Computed values

monoclinic HfO2 (P21/c), Sr on Hf's site, charge -1, spin 1/2, about C1 symmetry, nucleus: Sr with 7 O at 2.28 to 2.48 Å, part of the defect, 2.38 Å from the atom with the most spin | DD-PBE0 on HSE06 geometries (remark: this charge is never the stable one; the isotropic part lacks core polarization) | isotropic ⁸⁷Sr hyperfine coupling a -16.8 MHz | axial ⁸⁷Sr hyperfine coupling b (A∥ = a + 2b) -5.56 MHz
Si–N bond-breaking reaction between H2SO4 and Si(NHSiH3)3-NH2 (silicon nitride in the cluster approximation) under aqueous conditions, 3 further explicit waters, etchant at 1 mol/L, its parts already together, an alternative to the lowest path found, associative path | ωB97M-V/C-PCM//B3LYP-D4 (remark: this method missed its lab check; rough, as a constrained structure stands in for a saddle; ωB97M-V's Si-N barriers are far below those from measured etch rates) | Gibbs energy barrier at 25 °C (largest rise from the reactants or any minimum reached first) 77.8 kJ/mol
amorphous phase of In-Ga-Zn-O with 3:2:1 cation stoichiometry, In atom (bonded to 6 O; 2.74 Å from the defect) at an O vacancy holding two H (charge +2; as one H on metal and a hydroxyl; the missing O was bonded to 3 In and 1 Ga; nearest metals In at 2.1 Å, In at 2.2 Å, Ga at 2.4 Å, In at 2.4 Å and Ga at 3.7 Å) | HSE06 on r2SCAN geometries (remark: such values missed their lab check, which had only other elements; a learned potential made the glass) | quadrupole coupling C_Q of ¹¹⁵In 180 MHz
gaseous SnMe3(dmae), name: (2-dimethylaminoethoxo)trimethyltin | binary-encounter-Bethe (BEB) theory on G0W0 levels//ωB97X-D3(BJ) (remark: not checked against measurements) | total electron-impact ionization cross section at 10 eV 0.274 Å² | total electron-impact ionization cross section at 12 eV 1.44 Å² | total electron-impact ionization cross section at 15 eV 4.29 Å² | total electron-impact ionization cross section at 20 eV 11.1 Å² | total electron-impact ionization cross section at 30 eV 20.8 Å² | total electron-impact ionization cross section at 50 eV 28.5 Å²
SiH2Cl2(ads) → SiH2Cl(ads) + Cl(ads) on NbSi2(10-12) (Si termination, Nb precoverage 16.9 nm⁻²), 1.53 nm² cell | harmonic transition-state theory on optB88-vdW//rev-vdW-DF2 (remark: the same calculation in rev-vdW-DF2 missed its lab check on clean surfaces' barriers; the layer has a lower arrangement that the search missed; the surface itself rearranges; the layer is metastable; further bonds break past the saddle) | log10 of the reaction probability per collision from the gas (300 °C) 0.0
clean ZrN(100), ordered monolayer of the thiol C18H38S (R-SH → RS* + ½ H2, R = octadecyl), 3.82 molecules per nm², 2 per cell | rev-vdW-DF2 (remark: this kind of calculation missed its lab check; such tilts were far too large) | mean tilt of the tails from the surface normal 49 degrees
amorphous GaZnO_x (Ga/Zn = 1/1), Ga atom (bonded to 4 O at 1.81 to 1.88 Å) (the higher in coupling of 2 such), defect-free, quenched sample 5 | HSE06 on r2SCAN geometries (remark: such values missed their lab check; a learned potential made the glass) | quadrupole coupling C_Q of ⁷¹Ga 15.6 MHz
HfZrO4 (Pc), complex of interstitial hydrogen and a scandium substitutional on hafnium, polar orthorhombic phase, Hf and Zr in alternate (001) planes, charge +1, spin 1/2, about C1 symmetry, nucleus: Zr with 7 O at 2.02 to 2.28 Å, 2.28 Å from the atom with the most spin | PBEsol on HSE06 geometries | quadrupole coupling eQVzz/h of ⁹¹Zr -30.7 MHz | net spin on the atom (in its Voronoi cell) -0.007 electrons
IrO2 (P42/mnm), Cr migration by the vacancy mechanism, on Ir's site, paired with a vacancy of Ir, rich limits set by the pure elements or spontaneous vacancies, ignoring other compounds | RPBE on r2SCAN geometries (remark: the same calculation in r2SCAN missed its lab check; diffusion in real samples may be far faster) | activation energy of diffusion with equilibrium vacancies (Ir-rich) 6.10 eV | activation energy of diffusion with equilibrium vacancies (O-rich) 4.27 eV
YAG (Y3Al5O12), iron substitutional on yttrium | r2SCAN with HSE06 band edges (remark: a further charge may be stable; a charge may not be stable; the carriers may be the host's own; this method missed its lab check) | lowest stable charge -2 e
near-interface C_O with added H in a-SiO2/a-InGaZnO4 (model 2), 6.6 Å into the amorphous InGaZnO4 from interface 1 | r2SCAN (remark: one site in one model; a metastable level in HSE06; the glass itself may hold the carrier; the passivant doesn't stay bonded at the defect; the same calculation in HSE06 missed its lab check) | transition level above valence band of amorphous InGaZnO4 (0/-1) 0.80 eV
amorphous phase of In-Ga-Zn-O with 1:3:6 cation stoichiometry, Ga atom (bonded to 4 O; 3.92 Å from the defect) at an O vacancy (charge 0; the missing O was bonded to 4 Zn; nearest metals Zn at 1.6 Å, Zn at 1.8 Å, Zn at 1.8 Å, Zn at 2.9 Å and Zn at 3.1 Å) | LAK on r2SCAN geometries (remark: such values missed their lab check; a learned potential made the glass; the sign means little, as η is near 1) | quadrupole coupling C_Q of ⁷¹Ga -9.6 MHz
gas-phase reaction Sn(CH3)2Cl2 + HCl → Sn(CH3)Cl3 + CH4 | ωB97X-D3(BJ) | Sn-Cl distance (new bond in the first product) 2.30 Å | Sn-Cl Mayer bond order (new bond in the first product) 1.00 | Hirshfeld charge on the Sn in the first product 0.56 e | H-C distance (new bond in the second product) 1.10 Å | H-C Mayer bond order (new bond in the second product) 1.00
Cl in place of Si at the coincident-lattice interface between the Si-terminated (111) face of NiSi2 and the O-terminated (0001) face of α-quartz SiO2, one solute atom per 0.88 nm², matched at 7:4 surface cells, rotated by 19.1°, SiO2 strained by 2.4% and 2.4% | r2SCAN (remark: this method missed its lab check; an idealized interface, with no sites tried inside the SiO2; the partner has distorted; the conductor would break within itself first; the bare oxygen-rich face may have a lower form) | Rice-Wang change in the work of separation per solute atom (negative if embrittling) (solute on the NiSi2 fracture surface) -1.71 eV | change in the work of separation per area (solute on the NiSi2 fracture surface) -0.31 J/m²
monolayer Al2Se2Te in the α-In2Se3 structure with atomic sequence Se–Al–Se–Al–Te from bottom to top, the polar form is the one with its fourfold metal below, in a form with sixfold metals and the middle anion centred (AbCaB), on the polar form's lattice | r2SCAN+rVV10 (remark: not checked against measurements) | energy relative to the polar form 477.83 meV per 5-atom cell
zinc-blende GaSb (F-43m), Ga on Sb's site next to interstitial H, charge -1, Cs but nearly C3v symmetry, local vibrational mode: the highest of 5, an asymmetric Ga-H-Ga stretch | PBEsol at r2SCAN's lattice (remark: rough, as the stretch pulls hard on its neighbours) | harmonic wavenumber (64-site cell, one k-point) 1818 cm-1
bilayer of GaSe-type In2SeTe (Se-In-In-Te from the bottom) midway between AbbA BccB and AbbA CaaC stacking, sites lettered from the bottom, anions in capitals | optB86b-vdW (remark: not checked against measurements) | electrostatic potential step (vacuum above minus below) 521.5 mV
B4C (Cm), interstitial Pt | r2SCAN (remark: the spin is unsure; a lower state may be missing) | unpaired electrons (charge +2) 0.0 | unpaired electrons (charge +1) 1 | unpaired electrons (charge 0) 0.0 | unpaired electrons (charge -2) 0.0 | local moment on the Pt atom (charge +1, in its PAW sphere) 0.27 μB
sinoite (Si2ON2), potassium substitutional on silicon | DD-RSH-CAM | distance from the K atom to its nearest neighbour, O (charge 0) 2.30 Å | displacement of the K atom from the lattice site (charge 0) 2.70 Å
zinc blende InP (F-43m), interstitial helium, in the lowest form on its migration path | r2SCAN (remark: a rival form or path lies close; this method missed its lab check) | relaxation volume (charge 0) 4.0 Å³
a-SiO2 with 4.1 OH/nm², etch step (*O)2SiF2 + HF(g) → (*O)SiF3 + *OH (HF breaking the Si-O back bond), at a site where one Si atom starts bonded to F at 1.58, F at 1.58, O at 1.59, O at 1.61 Å, 1.45 nm² cell | transition-state theory on ωB97M-V//r2SCAN+rVV10 (remark: r2SCAN+rVV10 missed its lab check on barriers; one patch of a glass that a learned potential made; one site of one small amorphous model; the surface is metastable, as it has a lower form) | log10 of the rate constant of crossing the barrier in s⁻¹ (from the adsorbed state, 25 °C) -5.5 | log10 of the rate constant of crossing the barrier in s⁻¹ (from the adsorbed state, 250 °C) 2.1 | log10 of the rate constant of crossing the barrier in s⁻¹ (from the adsorbed state, 600 °C) 6.2
excess carbon atom in a-Al60Ti40, in one cell, at the highest saddle of the easiest endless path, with nearby atoms Ti 1.97, Ti 1.97, Ti 2.00, Al 2.07 Å away | r2SCAN (remark: a learned potential made the glass) | rough partial volume of C 7.8 Å³ | change in the cell's magnetic moment on adding C -2.25 μB | largest displacement of a host atom (one of Ti) 0.35 Å
amorphous InGaO_x (In/Ga = 1/5), Ga atom (bonded to 4 O; 2.91 Å from the defect) at interstitial H (charge -1; as H on metal; nearest metals In at 1.8 Å, Ga at 2.5 Å, Ga at 2.7 Å, Ga at 2.9 Å and Ga at 3.0 Å) | r2SCAN (remark: not checked against measurements; a learned potential made the glass; usually not the lowest form at this charge; without the cell's charged background, about 0.2 eV higher per unit of positive charge; with the core hole its sign may differ) | initial-state Ga 1s binding-energy shift (relative to its element's mean in the defect-free film) 0.12 eV | initial-state Ga 1s binding-energy shift (relative to the same atom without the defect) -0.03 eV
a shorted capacitor of polar (Pca21) Hf0.5Zr0.5O2 (001) between Si-ended CoSi2(001) electrodes, 8 cation planes thick, ordered alloy, fluorite-type CoSi2 strained to fit the film, abrupt single-domain model, polarization counted from cubic fluorite, with 1/2 O removed and 1/2 N added for each outermost cation at its top interface, polarized toward the top interface | PBEsol with a finer k-mesh on r2SCAN+rVV10 geometries (remark: not checked against measurements; the electrode is strained by up to 5.1%; includes any change in the interface's reconstruction) | energy change from the stoichiometric interface (relative to O2 and N2 at 0 K, uncorrected) 3.21 eV per O replaced
elementary step CH3CH2I* → CH2CH2I* + H* on CH2CHCH2-covered Ru(0001) with 2.9 preadsorbed CH2CHCH2 per nm², 1.02 nm² cell | rev-vdW-DF2 (remark: this method missed its lab check on clean surfaces' barriers) | activation barrier from the adsorbed reactant 0.93 eV
substrate-free film of 7 cation planes cut parallel to (100) from a halite-type MgO crystal (Fm-3m), 3×3 cell, bare, doped with 1 Sr for Mg per 79 Å² cell, dopants in the middle layers | one-shot HSE06 on r2SCAN+rVV10 orbitals and geometries (remark: not checked against measurements) | solution energy (taking up rock-salt SrO and giving off rock-salt MgO) 2.877 eV per Sr
4H-SiC (P63mc), Ru on Si's site, 4H polytype, charge +1, spin 1/2, on the hexagonal site of Si, about C1 symmetry | r2SCAN on HSE06 geometries (remark: sensitive to the k-mesh) | net spin on all the C atoms 0.20 electrons | net spin on all the Ru atoms 0.66 electrons | net spin on all the Si atoms 0.15 electrons
initially bare Al(110), then modified (added F: 8.9 per nm²), recoil ejection of AlF from the surface, kick along the outward normal to the group AlF as a whole, which has 4 Al-F and 1 Al-Al bonds to the surface and whose Al lies 1.43 Å below the highest atom, 0.90 nm² cell at 0 K | r2SCAN | mean Bader charge of the F bonded to it (before the kick) -0.90 e
reaction Si2Cl6* → 2 SiCl3* on Co/Si-terminated CoSi(100) precovered with 1.3 iPr-amd per nm², 1.56 nm² cell, iPr-amd: N,N'-diisopropylacetamidinate | rev-vdW-DF2 (remark: this method missed its lab check on clean surfaces' barriers; only an estimate, as no saddle converged; the clean surface's cell may differ in width) | energy of the transition state less that on the clean surface, both relative to the gas 0.60 eV
a Si dangling bond (backed by two Si and one O) near the interface of HfO2/SiO2 on Si(001) (model 2), 0.5 Å into the Si from interface 1, the upper (001) face of Si against SiO2, total charge -1, reaction: Si-H + H in a bond of the channel → bare Si + H2 | HISS (remark: one path at one site in one model; the bonds that change differ from those named; an end point may not be fully relaxed; the reactants have a lower arrangement; the products have a lower arrangement; the same calculation in HSE06 missed its lab check) | reaction energy (final less initial state) 0.26 eV
amorphous InGaZnO4, O atom (neighbours Ga at 1.85 Å (which has 4 O), Ga at 1.98 Å (5 O), In at 2.25 Å (5 O); 2.39 Å from the defect) at an O vacancy (charge +2; the missing O was bonded to 2 Ga and 1 Zn; nearest metals Zn at 2.1 Å, Ga at 2.4 Å, Zn at 2.9 Å, Ga at 2.9 Å and In at 3.1 Å) | LAK with a full core hole on r2SCAN geometries (remark: such values missed their lab check; a learned potential made the glass) | shift of the onset of the O K-edge absorption (relative to the same atom without the defect) -0.11 eV | shift of the centroid of the O K-edge absorption (relative to the same atom without the defect) -0.67 eV
the reaction NH3* → NH2* + H* on Mo(321) precovered with 1.2 PhEt per nm², 1.67 nm² cell, PhEt: ethylbenzene | rev-vdW-DF2 (remark: not checked against measurements) | reaction energy (each species adsorbed separately) -1.47 eV